Task: estimate the scalar-relativistic ωB97M-V result for an isolated pair of neutral Y and Ag atoms (lowest electronic state found, head-on collision, by centre-of-mass energy) (remark: not checked against measurements).
Answer: minimum internuclear distance at a collision energy of 1 eV 2.109 Å, minimum internuclear distance at a collision energy of 3 eV 1.957 Å, minimum internuclear distance at a collision energy of 10 eV 1.701 Å, minimum internuclear distance at a collision energy of 30 eV 1.438 Å, minimum internuclear distance at a collision energy of 100 eV 1.154 Å and minimum internuclear distance at a collision energy of 300 eV 0.918 Å

Task: estimate the DFT-r2SCAN result for polar orthorhombic (Pca21) Hf0.5Zr0.5O2 with Ga on 6.25% of the cation sites and compensating vacancies on 1.56% of the O sites (polar-phase (001) in-plane lattice, ε_∥ = -1%, this phase in its lowest-energy epitaxial orientation, single quasirandom Hf15Zr15Ga2O63 supercell) (remark: not checked against measurements).
Answer: shortest cell edge in the pseudocubic setting 4.988 Å, middle pseudocubic lattice parameter 5.104 Å and pseudocubic long-axis length 5.211 Å

Task: estimate the scalar-relativistic ωB97M-V result for a neutral Mg atom interacting with a neutral Y atom in vacuum (lowest state found, head-on (180° c.m. scattering), c.m. energies) (remark: not checked against measurements).
Answer: minimum internuclear distance at a collision energy of 1 eV 2.539 Å, minimum internuclear distance at a collision energy of 3 eV 2.120 Å, minimum internuclear distance at a collision energy of 10 eV 1.679 Å, minimum internuclear distance at a collision energy of 30 eV 1.338 Å, minimum internuclear distance at a collision energy of 100 eV 0.996 Å and minimum internuclear distance at a collision energy of 300 eV 0.718 Å

Task: estimate the BEEF-vdW on rescaled rev-vdW-DF2 geometries result for Pt in place of one Si atom 1.9 Å below the Si-terminated PtSi(011) surface (axes b < a < c) (remark: the same calculation in rev-vdW-DF2 missed its lab check on pure metals).
Answer: substitution energy of Pt for Si relative to bulk Pt and bulk Si 1.03 eV and energy change on moving the impurity to this site from an equivalent site 5.1 Å below the surface 0.03 eV

Task: estimate the B2GP-PLYP-D3(BJ)//ωB97X-D3(BJ) result for gaseous Mn(EtCp)2 (name: bis(ethylcyclopentadienyl)manganese) (remark: not checked against measurements; a ground state's spin is unsure).
Answer: electron affinity (vertical) 0.89 eV

Q: What does ωB97M-V//ωB97X-D3(BJ) give for gaseous RuF(CO)2 (name: dicarbonylfluororuthenium) (remark: not checked against measurements; unsure, as CCSD(T) disagrees)?
A: The adiabatic electron affinity (EA_a) is 2.37 eV.

Task: estimate the PBE0-D3(BJ) on r2SCAN+rVV10 geometries result for the reaction Si-O + H2O → Si-OH + H-O of one molecule with one Si-O bond in amorphous-phase ZrSiO4 (at a representative 1.67 Å Si–O bond, with the attacked Si coordinated by 4 O, and the leaving O by 1 Si and 2 Zr at 126° and 129° to that bond) (remark: the same calculation in r2SCAN+rVV10 missed its lab check on reaction energies; a learned potential made the glass; other bonds change too; the search is unsure in glasses with a metal; the attacked bond doesn't fully break).
Answer: net reaction energy E_rxn (reference: molecule in vacuum and empty glass matrix, negative values favorable) 0.22 eV

Q: What does DFT-r2SCAN give for O at the Σ19 (331)[1-10] symmetric tilt grain boundary in fcc Cu (interstitial solute, N/A = 3.59 nm⁻²) (remark: the solute changed the boundary's structure)?
A: The shortest O–Cu interatomic distance is 2.07 Å, the closest O-O approach is 2.53 Å, the Bader charge q_B of the O impurity is -1.10 e and the GB expansion along the plane normal, referenced to the clean GB is 0.20 Å.